First-principles data

Compound  Symmetry  Case  Functional  Remark  Result  observed
Ga3PAsSb  Imm2  -  SevenNet-0 (machine-learned potential)  without LO-TO splitting  highest-frequency Γ mode without LO–TO splitting 311 cm⁻¹  -
Zr-Ta-Cu compound ZrTaCu2  P4mm  ε_biax = +2% in the (001) plane  EAM (force field)  -  average volume per atom 15.5 A^3/atom  -
fcc Fe  Fm-3m  -  GGA-PBE  not the ground state  v_t (polycrystal) 4.002 km/s; Debye temperature (elastic) 601.8 K  Fe (Im-3m): transverse speed of sound = 3.23 km/s (293 K, isotropic solid); Fe (α (bcc), Im-3m): Debye temperature = 470 K (ferromagnetic)
Sr2ZrNbO6 (strontium zirconium niobium oxide)  P4/mmm  P = 3 GPa  SevenNet-l3i5 (machine-learned potential)  -  average volume per atom 14.0 A^3/atom  -
Sn5O6 (tin oxide)  P21/c  uniaxial [001] strain of -1%  PBE+D3(BJ)  -  cell length a 13.45 Å; b 4.915 Å; c 5.804 Å; ρ_calc 5.973 g/cm^3; mean distance to the closest neighbouring atom 2.090 Å; shortest center-to-vertex distance in the Sn coordination polyhedron 2.084 Å  -
CaZnO2 (calcium zinc oxide)  P-4m2  ε_biax = +1.5% in the (001) plane  MACE-MPA-0+D3(BJ) (machine-learned potential)  without LO-TO splitting  highest-frequency Γ mode without LO–TO splitting 467 cm⁻¹  -
HgBr  I4/mmm  -  rSCAN  -  calculated smallest direct gap 2.848 eV  -
Pb3ZrTi2O9 (lead zirconium titanium oxide)  Cmm2  -  SevenNet-0 (machine-learned potential)  -  lowest zone-center optical phonon frequency (negative if imaginary) 41.75 cm⁻¹  -
Pt3Cu  Pmmm  -  AM05  -  average volume per atom 14.2 A^3/atom  -
TaW2MoP4  Cm  -  GGA-PBEsol  -  shortest center-to-vertex distance in the W coordination polyhedron 2.438 Å; longest W–X distance (X = first-shell neighbor) 2.474 Å  -
InAl2N3 (indium aluminum nitride)  P63mc  -  GGA-PBEsol  -  ρ_calc 4.839 g/cm^3; mean distance to the closest neighbouring atom 1.924 Å; cell length a 3.240 Å; c 15.91 Å; average In-site bond length (4 nearest neighbors) 2.102 Å  -
delafossite LaCuO2  R-3m  ε_biax = -0.75% in the (0001) plane  r²SCAN  -  strain energy E_s 1.097 meV/atom; direction-averaged in-plane stress σ_ip (positive for tension) -1.305 GPa  -